With r²SCAN+rVV10, we obtain for Na2RaCl4 in Cmcm a distance to the next valence band of 0.00 eV.
Calculations on C9H6O2 in P-1 with r²SCAN+rVV10 yield a bulk modulus of 14 GPa.
With r²SCAN, we obtain for orthorhombic PdAu6Zn5 in Cmmm a mean Bader basin volume (Pd) of 15.8 Å³, a mean Bader basin volume (Au) of 19.5 Å³ and a mean Bader basin volume (Zn) of 11.3 Å³.
Calculations on rhombohedral Li6OCl4 in R-3c with HSE yield a calculated band gap of 5.76 eV.
Calculations on tetragonal CsAg7S4 in P4/n with r²SCAN yield a mean Bader charge (Cs) of 0.82 e, a mean Bader charge (Ag) of 0.33 e and a mean Bader charge (S) of -0.79 e.
Calculations on Sr4SnRuO8 in P4/mmm with r²SCAN yield a magnetic moment of 0.15 μB/atom.
Calculations on tetragonal Mg5Rh2AgIn2 in P4/mbm with r²SCAN yield an electrons per atom (filled shells, In 5p) of 2.9 and a band centre from the Fermi level (filled shells, In 5p) of -2.83 eV.
Calculations on triclinic V2OF5 in P1 with r²SCAN+U yield a formation energy of -3.04 eV/atom.